Cmce FeSi2(110) on Fm-3m PbSe(111) | r2SCAN+rVV10 | work of interfacial separation 0.62 J m-2 | minimum interfacial distance 2.33 Å | interfacial dipole 1.10 eV
orthorhombic Ni$_{2}$Si(001)/P-Ti$_{3}$AlC(110) junction | r2SCAN+rVV10 | work of interfacial separation 4.82 J m-2 | minimum interfacial distance 2.14 Å | Φ(film) − Φ(substrate) 1.19 eV
monoclinic Ir$_{4}$Si$_{5}$(001)/α-Co$_{2}$Si(101) junction | r2SCAN+rVV10 | work of interfacial separation 4.36 J m-2 | minimum interfacial distance 2.21 Å | Φ(film) − Φ(substrate) 0.08 eV
tetragonal CdZnTe$_{2}$(001) [zincblende (100)]/monoclinic Li$_{3}$TaO$_{4}$(001) junction | r2SCAN+rVV10 | work of interfacial separation 0.75 J m-2 | minimum interfacial distance 1.96 Å | interfacial dipole 0.69 eV
AlB2-type YbSi$_{2}$(11$\bar{2}$1)/tetragonal Nb$_{3}$Si$_{2}$(110) junction | r2SCAN+rVV10 | work of interfacial separation 3.31 J m-2 | minimum interfacial distance 2.49 Å | Φ(film) − Φ(substrate) 0.20 eV
rhombohedral IrF$_{3}$(10$\bar{1}$4)/bixbyite Lu$_{2}$O$_{3}$(110) junction | r2SCAN+rVV10 | work of interfacial separation 3.06 J m-2 | minimum interfacial distance 1.97 Å | interfacial dipole 2.67 eV
tetragonal YSi$_{2}$(103)/tetragonal Hf$_{2}$Ge(112) junction | r2SCAN+rVV10 | work of interfacial separation 2.81 J m-2 | minimum interfacial distance 2.50 Å | Φ(film) − Φ(substrate) 1.13 eV
ZnTiO$_{3}$(10$\bar{1}$4) (ilmenite structure)/CuAu(101) interface | r2SCAN+rVV10 (remark: this method failed a lab check: a work of adhesion's change between two substrates) | work of separation (WoS) 0.87 J m-2 | metal–substrate work of adhesion W$_{a}$ (not exceeding 2σ_metal) 0.87 J m-2 | Young contact angle θ$_{Y}$ 112 deg
ScB$_{2}$(10$\bar{1}$1) (aluminium diboride structure)/Al(111) interface | r2SCAN+rVV10 | work of separation (WoS) 2.31 J m-2 | metal–substrate work of adhesion W$_{a}$ (not exceeding 2σ_metal) 2.06 J m-2 | Young contact angle θ$_{Y}$ 0 deg | interface spacing 1.98 Å
tetragonal AlGaAs$_{2}$(112) [zincblende (110)]/tetragonal InGaP$_{2}$(112) [zincblende (110)] junction, fit 2 | r2SCAN+rVV10 | work of separation (WoS) 1.88 J m-2 | minimum distance across the interface 2.36 Å | interfacial dipole 0.04 eV
hexagonal Li$_{3}$P(10$\bar{1}$1)/tetragonal Bi$_{2}$O$_{2}$Se(112) junction | r2SCAN+rVV10 | work of interfacial separation 1.29 J m-2 | minimum interfacial distance 1.85 Å | interfacial dipole -0.82 eV
cubic GaSb(110)/tetragonal InGaSb$_{2}$(100) [zincblende (110)] junction, fit 3 | r2SCAN+rVV10 | work of separation (WoS) 0.79 J m-2 | minimum distance across the interface 2.48 Å | interfacial dipole 0.01 eV
tetragonal ZnSnAs$_{2}$(110)/tetragonal AlGaAs$_{2}$(112) [zincblende (110)] junction, fit 3 | r2SCAN+rVV10 | work of separation (WoS) 1.69 J m-2 | minimum distance across the interface 2.42 Å | interfacial dipole -0.04 eV
cubic RuAl(110)/hexagonal Ti(0001) junction | r2SCAN+rVV10 | work of interfacial separation 5.24 J m-2 | minimum interfacial distance 2.32 Å | Φ(film) − Φ(substrate) 0.14 eV
Pm-3m VIr3(110) on Pnma YCrO3(100) | r2SCAN+rVV10 (remark: this method failed a lab check: work of separation) | work of interfacial separation 2.98 J m-2
MoB(112) (α-MoB structure)/AgMg(110) interface | r2SCAN+rVV10 | work of separation (WoS) 2.50 J m-2 | metal–substrate work of adhesion W$_{a}$ (not exceeding 2σ_metal) 2.18 J m-2 | Young contact angle θ$_{Y}$ 0 deg | interface spacing 1.96 Å
Fm-3m Ac(110) on P6/mmm LaCu2(10-11) | r2SCAN+rVV10 | work of interfacial separation 1.61 J m-2 | minimum interfacial distance 2.93 Å | Φ(film) − Φ(substrate) -0.36 eV
monoclinic La$_{2}$SiO$_{5}$(010)/monoclinic Zn$_{2}$V$_{2}$O$_{7}$(021) junction | r2SCAN+rVV10 | work of interfacial separation 1.09 J m-2 | minimum interfacial distance 1.88 Å | interfacial dipole -0.98 eV
OsO$_{2}$(110) (rutile structure)/Ni(001) interface | r2SCAN+rVV10 | work of separation (WoS) 2.81 J m-2 | metal–substrate work of adhesion W$_{a}$ (not exceeding 2σ_metal) 2.81 J m-2 | Young contact angle θ$_{Y}$ 92 deg | interface spacing 1.34 Å
Pnnm CuSe2(101) on Pnma GeSe(100) | r2SCAN+rVV10 (remark: this method failed a lab check: work of separation) | work of interfacial separation 0.39 J m-2
tetragonal CdSnAs$_{2}$(101)/chalcopyrite AgAlTe$_{2}$(101) junction, fit 2 | r2SCAN+rVV10 | work of separation (WoS) 0.63 J m-2 | minimum distance across the interface 2.42 Å | interfacial dipole 0.11 eV
ZnWO$_{4}$(010) (wolframite structure)/Ti(0001) interface | r2SCAN+rVV10 (remark: this method failed its lab check) | work of separation (WoS) 3.35 J m-2 | metal–substrate work of adhesion W$_{a}$ (not exceeding 2σ_metal) 3.35 J m-2 | Young contact angle θ$_{Y}$ 67 deg
TiSi$_{2}$(010) [Cmcm]/layered hexagonal MgMoN$_{2}$(0001) junction | r2SCAN+rVV10 (remark: this method failed a lab check: work of separation) | work of interfacial separation 1.97 J m-2
Au(001) on NbB(111) (CrB structure) | r2SCAN+rVV10 | work of separation (WoS) 3.18 J m-2 | metal–substrate work of adhesion W$_{a}$ (not exceeding 2σ_metal) 2.79 J m-2 | Young contact angle θ$_{Y}$ 0 deg | interface spacing 1.96 Å
tetragonal BaTiO$_{3}$(210)/chalcopyrite AgGaTe$_{2}$(110) junction | r2SCAN+rVV10 | work of interfacial separation 0.80 J m-2 | minimum interfacial distance 1.85 Å
CuAu-type NbIr(101)/cubic YSe(100) junction | r2SCAN+rVV10 | work of interfacial separation 1.95 J m-2 | minimum interfacial distance 2.89 Å | Φ(film) − Φ(substrate) 1.61 eV
body-centered cubic Ta(100)/hexagonal WN(10$\bar{1}$0) junction | r2SCAN+rVV10 | work of interfacial separation 4.17 J m-2 | minimum interfacial distance 2.06 Å | Φ(film) − Φ(substrate) -0.89 eV
rhombohedral Ti$_{8}$C$_{5}$(01$\bar{1}$2)/h-YInO$_{3}$(10$\bar{1}$0) junction | r2SCAN+rVV10 (remark: this method failed a lab check: work of separation) | work of interfacial separation 2.49 J m-2
Pm-3m NdZn(111) on P63/mmc Co(0001) | r2SCAN+rVV10 | work of interfacial separation 3.15 J m-2 | minimum interfacial distance 2.48 Å | Φ(film) − Φ(substrate) -1.08 eV
tetragonal CuAlSe$_{2}$(101)/tetragonal CuInSe$_{2}$(101) junction, fit 2 | r2SCAN+rVV10 | work of separation (WoS) 0.61 J m-2 | minimum distance across the interface 2.34 Å | interfacial dipole -0.17 eV
Ti-ended PbTiO$_{3}$(100) (tetragonal perovskite structure)/Co(0001) interface | r2SCAN+rVV10 (remark: this method failed a lab check: a work of adhesion's change between two substrates) | work of separation (WoS) 1.70 J m-2 | metal–substrate work of adhesion W$_{a}$ (not exceeding 2σ_metal) 1.70 J m-2 | Young contact angle θ$_{Y}$ 110 deg
LaAlO$_{3}$(11$\bar{2}$0) (rhombohedral perovskite structure)/Fe(110) interface | r2SCAN+rVV10 (remark: this method failed a lab check: a work of adhesion's change between two substrates) | work of separation (WoS) 1.77 J m-2 | metal–substrate work of adhesion W$_{a}$ (not exceeding 2σ_metal) 1.77 J m-2 | Young contact angle θ$_{Y}$ 112 deg